DFT results

## HgCdSeTe (P4/mmm, no. 123)
LDA results
bulk modulus B0: 70 GPa

## CaCd2As2 (P-3m1, no. 164), on the lattice of CaCd2P2
PET-MAD-S 1.6 (machine-learned potential) results
bulk modulus B0: 70 GPa

## PtAg (P4/mmm, no. 123)
GGA-PBE results
bulk modulus B0: 157 GPa

## InAlBi2 (P3m1)
SevenNet-l3i5 (machine-learned potential) results
bulk modulus B0: 33 GPa